Computed values

* Al_Ni at the Σ5(210)[001] STGB in NiAl (CsCl structure), number of solute atoms per unit GB area = 1.36 nm⁻²: RPBE (remark: not checked against measurements) segregation energy from the same sort of site in bulk NiAl (negative if bound) (most stable site) -1.00 eV
* clean Cu(111), Cl atom (in Cl3MoO; bonded to Mo, and to Cu of the surface; one of 2 alike) of the adsorbed product of the step MoOCl4 → MoOCl3* + Cl*, at a coverage of 1.14/nm²: PBEsol ΔSCF on r2SCAN+rVV10 geometries (remark: not checked against measurements; may be in another magnetic state; the product may have lower forms) core-level Cl 2p3/2 binding-energy shift (relative to Cl bonded to Mo in gaseous MoOCl4, after adding the adsorbate-free surface's work function) -2.53 eV
* perovskite SrTiO3 with 4 Ba for Sr in 8 formula units, one quasi-random cell, (001) film clamped to the lattice of SrMoO3, space group Cc: r2SCAN+rVV10 (remark: not checked against measurements; for one orientation of the dopants) strain energy relative to the stress-free cell 0.7 meV per formula unit, mean in-plane stress (positive if tensile) 0.4 GPa, imposed biaxial strain (positive if tensile) 0.27 %
* reaction RhF* + H* → Rh* + HF* on Si-terminated MnP-type RhSi(011) (axes b < a < c): harmonic transition-state theory on rev-vdW-DF2 (remark: this method missed its lab check on barriers; a bond is so stretched that an adsorbate may be little more than its pieces; the saddle is only one stage's, and another may be higher; the barrier may be far too high, as the path may not begin at the reactant's lowest pose; the path may not begin at the reactant's pose; DFT didn't follow the whole path) log10 of the forward rate constant in s⁻¹ (200 °C, per site at unit coverages) 3.2, log10 of the forward rate constant in s⁻¹ (300 °C, per site at unit coverages) 4.9, log10 of the forward rate constant in s⁻¹ (400 °C, per site at unit coverages) 6.1
* wurtzite beryllium oxide in P6_3mc, complex formed by Li incorporated on the Be sublattice and B incorporated on the Be sublattice, charge state 0, Cs symmetry: RPBE at r2SCAN's lattice bond length B-O (the shortest at the defect) 1.459 Å, mean distance from Li to 4 O neighbours (for the defect's Li) 1.808 Å
* bare NiSi(010), in the setting Pnma, whose b is the shortest axis, surface Si atom (bonded to 4 Ni, and to S of the adsorbate; level with the adsorbate-free surface's top heavy atom) beside reacted EtSH (split into C2H5S (on Si) and H (on Si)), coverage 0.89 per nm²: RPBE ΔSCF on r2SCAN+rVV10 geometries (remark: its lab check passed, but had no case like this; the thin slab distorts; the surface is metastable, as it has a lower form; other products may be lower) core-level Si 2p3/2 binding energy (from the Fermi level, calibrated to one measured line) 99.53 eV, core-level Si 2p3/2 binding-energy shift (relative to the substrate's own line) -0.14 eV
* Dy2O3 in Ia-3, Al on Dy's site, on the 8a site with 6 O neighbours at a mean 2.28 Å: DFT-HSE06 (remark: the carriers may be the host's own; a charge may not be stable; the host's gap may be too narrow; 4f levels left out) transition level above valence band (+2/0) 0.75 eV, transition level below conduction band (+2/0) 4.73 eV
* Be-doped polar orthorhombic Hf0.5Zr0.5O2 (Pca2₁) with Be on 3.12% of cation sites and charge-compensating vacancies on 1.56% of O sites, (111) film, in-plane biaxial strain -2%, a single quasi-random Zr16Hf15BeO63 configuration: DFT-PBEsol (remark: not checked against measurements) mean static permittivity (at fixed strain) 23.7, static permittivity normal to the film (at fixed strain) 24.5, mean optical permittivity 5.27, static permittivity along the long axis a (at fixed strain) 20.8, static permittivity along b (at fixed strain) 24.9, static permittivity along the polar axis c (at fixed strain) 25.3
* gaseous Sb(CF3), name: (trifluoromethyl)antimony: r2SCAN-D4//ωB97X-D3(BJ) (remark: the singlet is spin-contaminated, so the true gap is probably about twice this) electronic energy of the singlet relative to the triplet 0.29 eV
* amorphous In-Zn-O with In:Zn = 1:2, In atom (bonded to 6 O; 3.80 Å from the defect) at an O vacancy (charge 0; the missing O was bonded to 4 In; nearest metals In at 1.7 Å, In at 1.8 Å, In at 2.5 Å, Zn at 2.9 Å and In at 2.9 Å): LAK on r2SCAN geometries (remark: such values missed their lab check, which had only other elements; a learned potential made the glass; includes a lasting rearrangement of the glass) quadrupole coupling C_Q of ¹¹⁵In 271 MHz
* gas-phase reaction As(NEt2)3 → As(NEt2)2 + NEt2: PBE0-D3(BJ) (remark: not checked against measurements) bond dissociation enthalpy at 298 K 217.0 kJ/mol, reaction entropy at 298 K and 1 bar 224 J/(mol K)
* InGaZnO4 (amorphous, quench rate = 270 K/ps), O atom (neighbours Zn at 1.96 Å (which has 4 O), Zn at 1.99 Å (5 O), In at 2.08 Å (4 O), Zn at 2.16 Å (4 O); 3.14 Å from the defect) at an O vacancy holding one H (charge +1; as H on metal; the missing O was bonded to 2 In and 1 Ga; nearest metals Ga at 1.5 Å, In at 2.2 Å, In at 2.7 Å, Ga at 3.5 Å and Ga at 3.6 Å): DFT-r2SCAN (remark: not checked against measurements; a learned potential made the glass; without the cell's charged background, about 0.2 eV higher per unit of positive charge; with the core hole its sign may differ) initial-state O 1s binding-energy shift (relative to its element's mean in the defect-free film) -0.09 eV, initial-state O 1s binding-energy shift (relative to the same atom without the defect) 0.70 eV
* tetragonal (P42/nmc) HfO2 with Y on 6.25% of the cation sites and compensating vacancies on 1.56% of the O sites, clamped to the polar phase's (001) plane at +2% biaxial strain, in its own lowest orientation, one quasi-random Hf30Y2O63 cell: r2SCAN+rVV10 (remark: the tetragonal cell is distorted, and is tetragonal only on average) mean Born effective charge of Y 3.94 e, mean Born effective charge of Hf 5.13 e, mean Born effective charge of O -2.57 e
* coherent epitaxial Au film on Pt(111), 1 ML film: r2SCAN+rVV10 (remark: the slab's magnetism may be an artefact) work function 5.44 eV, shortest distance from the first layer to substrate Pt 2.90 Å, Bader charge per atom of the first layer 0.00 e, magnitude of the top layer's Hirshfeld spin moment per atom 0.00 μB, top layer's d-band centre relative to the Fermi level -3.68 eV
* (210)-oriented hafnium monosilicide surface in Pnma, outer planes as cut: Si2/Si2/Hf2/Hf2 at depths of 0.0/1.7/1.9/2.4 Å, axes: 6.9 × 3.8 × 5.2 Å: RPBE//rev-vdW-DF2 (remark: not checked against measurements) surface energy (at mid-range chemical potentials) 1.95 J/m2
* clean Ru(0001), reaction [C3H7O]* + Hf(NMe2)4 → NMe2* + [C3H7O]Hf(NMe2)3 (Hf(NMe2)4 = tetrakis(dimethylamido)hafnium) at a full inhibitor layer of isopropanol (bound by iPrOH → C3H7O* + ½ H2; 3.8 per nm²), less one molecule per cell,, surface cell area 1.57 nm²: rev-vdW-DF2//r2SCAN+rVV10 (remark: not checked against measurements; from a constrained structure, not a true saddle; the top may be a constrained point on the way into the layer) transition-state energy (relative to the separated reactants) 0.08 eV
* a-In–Ga–Zn–O with cation ratio In:Ga:Zn = 3:1:2, Zn atom (bonded to 4 O; 3.67 Å from the defect) at interstitial H (charge -1; as H on metal; nearest metals In at 1.8 Å, In at 2.0 Å, In at 2.8 Å, In at 3.0 Å and In at 3.4 Å): DFT-r2SCAN (remark: such values missed their lab check; a learned potential made the glass; usually not the lowest form at this charge; includes a lasting rearrangement of the glass; the sign means little, as η is near 1) quadrupole coupling C_Q of ⁶⁷Zn 10.9 MHz, field-gradient asymmetry η 0.98
* clean Ru(0001) vs. methylated amorphous SiO2 as a proxy for SiOCH, with Si-CH3 and OH densities of 2.8 and 1.4 nm⁻², initial uptake of bis(ethylcyclopentadienyl)ruthenium after the inhibitor C6H6 (100 Pa; a full layer wherever it stays), precursor partial pressure 10 Pa: transition-state theory on rev-vdW-DF2//r2SCAN+rVV10 (no better than guessing on published processes) (remark: this method missed its lab check on sticking probabilities; first steps on ideal surfaces, not a film's selectivity; one patch of a glass that a learned potential made; the limits are for a further step that takes 1 s or no time; the slab may have a lower form; this approach missed its lab check on selectivity; uptake on Ru(0001) is rough; uptake on SiOCH may be too high) lower limit of log10 of the uptake rate on Ru(0001) over that on SiOCH (150 °C) 3.0, upper limit of log10 of the uptake rate on Ru(0001) over that on SiOCH (150 °C) 6.0
* isolated neutral Na–Lu atom pair, lowest state found, referenced to the free atoms: scalar-relativistic MP2 (remark: not checked against measurements) interaction energy (0.6 Å apart) 613.8 eV, interaction energy (0.7 Å apart) 350.0 eV, interaction energy (0.8 Å apart) 211.8 eV, interaction energy (0.9 Å apart) 135.4 eV, interaction energy (1 Å apart) 90.01 eV, interaction energy (1.1 Å apart) 60.87 eV
* unsupported (110) nanosheet comprising 8 cationic layers of m-ZrO2 (P21/c), H2O coverage of 2 per 39 Å² on each side: PBEsol on r2SCAN+rVV10 geometries (remark: not checked against measurements) energy relative to the bulk monoclinic (P21/c) phase and free H2O at 0 K 34.4 meV per cation
* AlN, layered hexagonal, buckling suppressed by constraint, cation-site dopants Zn (8.33%) and Si (8.33%), Al40Zn4Si4N48 SQS supercell, one configuration, coherent with wurtzite (0001) at +2% biaxial strain: HSE06 on r2SCAN+rVV10 geometries (remark: not checked against measurements) energy relative to the wurtzite film 314.4 meV per formula unit
* solution-phase oxidation by HO2⁻ of the Si–Ge linkage in SiH(GeH3)(OH)–GeH3 (a cluster mimicking SiGe, with water as solvent), 3 extra explicit H2O, [etchant] = 1 M, multistep oxidation pathway: r2SCAN-D4/SMD//B3LYP-D4 (remark: this method missed its lab check) Gibbs energy of the reactant complex relative to the separated reactants (25 °C) -18.9 kJ/mol, Gibbs energy of the first transition state relative to the separated reactants (Si-O forms, 25 °C) 18.7 kJ/mol, Gibbs energy of the intermediate relative to the separated reactants (adduct, 25 °C) -8.8 kJ/mol, Gibbs energy of the second transition state relative to the separated reactants (Ge-O forms, Si-Ge breaks, O-O breaks and H transfer, 25 °C) -19.1 kJ/mol, Gibbs energy of the product complex relative to the separated reactants (25 °C) -454.1 kJ/mol
* pristine RuAl(110), O atom (bonded to H and O, and to Ru of the surface) of intact adsorbed H2O2, at a coverage of 1.00/nm²: RPBE ΔSCF on r2SCAN+rVV10 geometries (remark: not checked against measurements; at best metastable, as a reacted form is lower) core-level O 1s binding-energy shift (relative to O bonded to H and O in gaseous H2O2, after adding the adsorbate-free surface's work function) -3.18 eV
* cobalt aluminide in Pm-3m, freestanding 1.87 nm thick membrane with (111) surface orientation, made, 23-atomic-layer slab, Al termination on both surfaces, 300 K, current ∥ [10-1]: RPBE on rescaled PBEsol geometries (remark: not checked against measurements) ballistic conductance per width (Fermi level shifted by -0.2 eV) 11.7 G₀/nm, ballistic conductance per width (Fermi level shifted by -0.1 eV) 11.4 G₀/nm, ballistic conductance per width (Fermi level shifted by +0.1 eV) 11.1 G₀/nm, ballistic conductance per width (Fermi level shifted by +0.2 eV) 10.5 G₀/nm
* bare C54-TiSi2(001), tricarbonyl(trimethylenemethane)ruthenium adsorbed on a full inhibitor layer of acetylacetone (enol) (bound by Hacac → C5H7O2* + H*; 2.6 per nm²), 1.57 nm² cell: optB88-vdW//r2SCAN+rVV10 (remark: not checked against measurements; the slab has a lower form) molecular adsorption energy (negative if bound) -0.64 eV
* bixbyite indium(III) oxide, Ni incorporated on the In sublattice, charge -1, spin 1, on the In site with 6 O at a mean 2.18 Å, about S6 symmetry, nucleus: In with 6 O at 2.17 to 2.19 Å, 5.08 Å from the atom with the most spin, mean of 6 alike: r2SCAN on HSE06 geometries quadrupole coupling eQVzz/h of ¹¹⁵In 142 MHz, net spin on the atom (in its Voronoi cell) 0.000 electrons
* silicon (100) surface, 2×1 dimer reconstruction, with one hydrogen atom on each dimer atom, reaction Si-H* + Si2H6 → Si-SiH3* + SiH4, 1.18 nm² surface unit cell, gas-phase pressure of 10 Pa: transition-state theory on ωB97M-V//r2SCAN+rVV10 (remark: r2SCAN+rVV10 missed its lab check on sticking probabilities) Arrhenius activation energy of the reaction from the adsorbed state (250 °C) 2.58 eV, log10 of the rate constant of the reaction from the adsorbed state in s⁻¹ (250 °C) -12.4, log10 of the reverse rate constant in s⁻¹ (250 °C) -14.1, log10 of the reaction probability per collision (250 °C) -24.3
* Ga1 Ni2 in P6_3/mmc, r2SCAN-relaxed structure: LAK (remark: the lattice has imaginary phonons at 295 K in one or more functionals) product ρλ of resistivity and mean free path (constant mean free path, along a) 9.41 ×10⁻¹⁶ Ω m², product ρλ of resistivity and mean free path (constant mean free path, along c) 23.3 ×10⁻¹⁶ Ω m², product ρλ of resistivity and mean free path (constant mean free path, from the conductivity's mean over directions) 11.7 ×10⁻¹⁶ Ω m²
* amorphous SiO2 with a surface OH density of 4.1 nm⁻², etch step (*O)3SiF + MeOH(g) → (*O)2SiF(OCH3) + *OH (MeOH breaking the Si-O back bond), Si center, neighbors before reaction F (1.58 Å), O (1.60 Å), O (1.61 Å) and O (1.63 Å), scission of the 1.63 Å bond, 1.45 nm² cell: transition-state theory on rev-vdW-DF2//r2SCAN+rVV10 (remark: r2SCAN+rVV10 missed its lab check on barriers; one patch of a glass that a learned potential made; one site of one small amorphous model; the reference surface relaxed to a lower form; the surface is metastable, as it has a lower form) log10 of the rate of crossing the barrier in s⁻¹ (from the gas at 1 Torr, per free site, 25 °C) -10.3, log10 of the rate of crossing the barrier in s⁻¹ (from the gas at 1 Torr, per free site, 250 °C) -5.4, log10 of the rate of crossing the barrier in s⁻¹ (from the gas at 1 Torr, per free site, 600 °C) -2.6, log10 of the rate constant of crossing the barrier in s⁻¹ (from the adsorbed state, 25 °C) -8.8, log10 of the rate constant of crossing the barrier in s⁻¹ (from the adsorbed state, 250 °C) 0.3, log10 of the rate constant of crossing the barrier in s⁻¹ (from the adsorbed state, 600 °C) 5.1
* amorphous Hf2Si2O5N2, reaction Si-N + H2O → Si-OH + H-N of one molecule with one Si-N bond, at one 1.69 Å bond picked as typical, with the attacked Si bonded to 2 O and 2 N, and the leaving N to 3 Si at angles of 120° and 151° to the bond: PBE0-D3(BJ) on r2SCAN+rVV10 geometries (remark: the same calculation in r2SCAN+rVV10 missed its lab check on reaction energies; a learned potential made the glass; other bonds change too; the search is unsure in glasses with a metal; the attacked bond doesn't fully break) reaction energy (from the free gas and the empty glass, negative if favourable) 0.96 eV
* amorphous In-Ga-O with In:Ga = 2:1, Ga atom (bonded to 4 O at 1.80 to 1.89 Å) (the lower in coupling of 2 such), defect-free, melt-quenched sample 1: r2SCAN with semicore states (remark: such values missed their lab check; a learned potential made the glass; the sign means little, as η is near 1) quadrupole coupling C_Q of ⁷¹Ga 19.8 MHz
* amorphous In-Ga-O with In:Ga = 1:1, O atom (bonded to 4 In; 2.75 Å from the defect) at interstitial H (charge -1; as a hydroxyl; nearest metals Ga at 2.5 Å, In at 2.6 Å, In at 2.8 Å, In at 2.9 Å and In at 3.0 Å): DFT-r2SCAN (remark: not checked against measurements; a learned potential made the glass; metals trap two of the electrons, and in HSE06 such forms are almost never as stable as charge +1; includes a lasting rearrangement of the glass; without the cell's charged background, about 0.2 eV higher per unit of positive charge; with the core hole its sign may differ) initial-state O 1s binding-energy shift (relative to its element's mean in the defect-free film) -0.09 eV, initial-state O 1s binding-energy shift (relative to the same atom without the defect) -0.11 eV